Calculated properties

Task: estimate the r²SCAN result for an O atom (bonded to 1 In, 1 Ga and 1 Zn; 2.99 Å from the defect) at interstitial H (charge -1; as a hydroxyl; nearest metals Zn at 2.2 Å, Zn at 2.4 Å, In at 2.8 Å, Ga at 2.9 Å and Zn at 3.1 Å) in a-InGaZnO4 (remark: such values missed their lab check; a learned potential made the glass; metals trap two of the electrons, and in HSE06 such forms are almost never as stable as charge +1; includes a lasting rearrangement of the glass).
Answer: ¹⁷O quadrupole coupling constant (C_Q) 4.18 MHz and electric field gradient asymmetry parameter 0.63